DFT results

Calculations on a neutral Ba-site vacancy (VBa) in monoclinic Ba-Zn-In compound Ba₂Zn₃In₂ in No. 12 (28-atom supercell, referenced to the pure elements) with SevenNet-0 (machine-learned potential) yield a formation energy of 2.08 eV.
With r2SCAN meta-GGA, we obtain for Ta incorporated on the Hf sublattice (TaHf) in trigonal Hf₃Ti₃GeSi₂ in No. 157 (1/9 substitution) a ΔE_sub of 0.35 eV.
With optB86b-vdW, we obtain for Ni2Ge in P-62m (remark: doubtful: it includes the strain energy of another functional's geometry) a formation enthalpy of -0.30 eV atom⁻¹. As measured, Ni2Ge (Pnma) has a formation enthalpy of -0.383 eV/atom.
With r2SCAN+rVV10, we obtain for the (001) surface plane of tetragonal K₂NiCl₄ (potassium nickel chloride) in No. 139 (15.0 Å slab) a maximum local spin moment of 1.667 Bohr magnetons.
Calculations on monoclinic Bi₈Se₃ (bismuth selenide) in No. 12 with r2SCAN+D3(BJ) yield a cell parameter a of 7.570 angstrom, a lattice parameter b of 4.352 angstrom and a c of 21.72 angstrom.
With r2SCAN meta-GGA, we obtain for the (10-10) surface of Ti3TaSn2 in P-3m1 (16.1 Å film) a DOS within ~0.2 eV of E_F of 0.815 states/eV per atom.
With DFT (PBEsol), we obtain for triclinic SrAgAuSiTe₃Se in No. 1 a bulk elastic modulus of 27 GPa.
Calculations on the (010) surface plane of orthorhombic MgHgZnS₃ (magnesium mercury zinc sulfide) in No. 44 (8.0 Å slab) with r2SCAN meta-GGA yield an electron affinity (EA) of 4.09 eV.
With SevenNet-l3i5 (machine-learned potential), we obtain for triclinic LaScPt₂O₈ (lanthanum scandium platinum oxide) in No. 2 (remark: doubtful: it relaxed to a cell whose proportions differ from the given one's by over 8%) a bulk elastic modulus of 77 GPa.
With PET-MAD-S 1.6 (machine-learned potential), we obtain for a neutral Ti-site vacancy (VTi) in tetragonal Y-Ti-Pt compound YTiPt₆ in No. 123 (32-atom supercell, referenced to the pure elements) a formation energy of 4.07 eV.
With HSE06 hybrid DFT, we obtain for Sn incorporated on the Bi sublattice (SnBi) in orthorhombic BiTaO₄ (bismuth tantalate) in No. 30 (1/4 substitution) a cell parameter a of 5.445 angstrom, a lattice parameter b of 5.188 angstrom, a c of 5.734 angstrom, a ⟨d⟩ from the doped site to its 6 NNs of 2.255 angstrom and a ΔV_atom/V_atom of -1.804 %.
With GAM, we obtain for neutral interstitial Cd (Cdᵢ) in triclinic Cd₅Hg₂ZnS₈ (cadmium mercury zinc sulfide) in No. 1 (32-atom supercell, referenced to the pure elements) (remark: doubtful: it includes the strain energy of another functional's geometry) a formation energy of 1.77 eV.
With DFT (PBEsol), we obtain for a (112̄0)-oriented rhombohedral Cd₅SSe₃Te surface in No. 160 (4.3 Å slab) an E_surf of 0.27 J/m2.
Calculations on the (100) surface of SrTcO3 in C2/m (6.1 Å film) with BLYP (remark: doubtful: it includes the strain energy of another functional's geometry) yield an E_surf of 0.36 J/m2.
Calculations on an ultrathin sheet of SnZnSSe with TM (remark: doubtful) yield an E_vac − E_VBM of 5.68 eV.
Calculations on Ni3PdSi4 in I4mm with DFT (PBEsol) (remark: doubtful: the cell and its end members may not have kept one structure) yield an energy relative to the composition-weighted average of NiSi and PdSi in their Pmmn forms of 35.02 meV/atom.
Calculations on the (100) surface of BaMgAg in P4/nmm (11.7 Å film) with r2SCAN+SOC yield a workfunction of 2.76 eV.
With r2SCAN meta-GGA, we obtain for a neutral Si vacancy in CaSiN2 in I-42d (64-atom cell) an average outward displacement of the defect's nearest neighbors of 0.255 angstrom and a maximum host-atom displacement of 0.320 angstrom.
With rev-vdW-DF2, we obtain for Sb incorporated on the Zr sublattice (SbZr) (site 2 of 2) in monoclinic Mg₂Zr₃O₈ (magnesium zirconium oxide) in No. 12 (1/6 substitution) (remark: doubtful) a total spin magnetic moment of the cell of 0.495 Bohr magnetons and a maximum local spin moment of 0.123 Bohr magnetons.
With DFT (PBEsol), we obtain for Ag incorporated on the Zn sublattice (AgZn) in hexagonal La-Pt-Zn compound LaPt₂Zn₃ in No. 191 (1/18 substitution) a DOS within ~0.4 eV of E_F of 0.469 states/eV per atom.
Calculations on a neutral Co vacancy (site 4 of 4) in TiTaCo4Pt2 in Pmm2 (32-atom cell) with r2SCAN+rVV10 (remark: doubtful) yield a DOS within ~0.4 eV of E_F of 0.481 states/eV per atom, an electron spin polarization in an energy window around E_F of -60.20 %, a total spin magnetic moment of the cell of 9.923 Bohr magnetons and a maximum local spin moment of 1.650 Bohr magnetons.
With DFT-LDA, we obtain for a neutral Al-on-Ga antisite in CuGa4AlO8 in F-43m (28-atom cell) a DOS within ~0.4 eV of E_F of 0.474 states/eV per atom.
Calculations on Pb substituting for Sb in Sc6SbS4 in P21/m (1 in 4) with SevenNet-0 (machine-learned potential) yield a ΔE_sub of 0.75 eV.
Calculations on monoclinic PtNb₂S₄Se₂ in No. 12 with r2SCAN+rVV10 yield a DOS within ~0.4 eV of E_F of 0.152 states/eV per atom.
Calculations on C incorporated on the O sublattice (CO) in trigonal Ti₆O (titanium oxide) in No. 163 (1/6 substitution) with HSE06 hybrid DFT yield a DOS within ~0.4 eV of E_F of 0.423 states/eV per atom.
With r2SCAN meta-GGA, we obtain for the (100) surface plane of orthorhombic Sr₂ZnSb₂ (strontium zinc antimonide) in No. 36 (4.6 Å slab) an E_vac − E_VBM of 2.97 eV.
Calculations on Lu incorporated on the Mo sublattice (LuMo) in trigonal MoP (molybdenum phosphide) in No. 156 (1/18 substitution) with r2SCAN meta-GGA yield a cell parameter a of 3.259 angstrom, a c of 3.195 angstrom, a ⟨d⟩ from the doped site to its 6 NNs of 2.567 angstrom and a ΔV_atom/V_atom of 1.907 %.
With r2SCAN meta-GGA, we obtain for rhombohedral ZnIn₄P₄S in No. 160 a V/N of 24.7 Å³ per atom.
With r2SCAN meta-GGA, we obtain for Ge incorporated on the Pd sublattice (GePd) in kotulskite (palladium monotelluride) (1/16 substitution) a DOS within ~0.4 eV of E_F of 0.513 states/eV per atom.
Calculations on Ag2NiGaF8 in Cmmm with HSE06 hybrid DFT yield a magnetic moment per atom of 0.08 μB/atom.
With optB86b-vdW, we obtain for a (010)-oriented orthorhombic Sn₃Si₆C surface in No. 44 (5.9 Å slab) a workfunction of 4.71 eV.
Calculations on a (110)-oriented tetragonal Ti-Mo-Cu compound Ti₃MoCu₂ surface in No. 123 (6.7 Å slab) with r2SCAN meta-GGA yield a workfunction of 4.38 eV.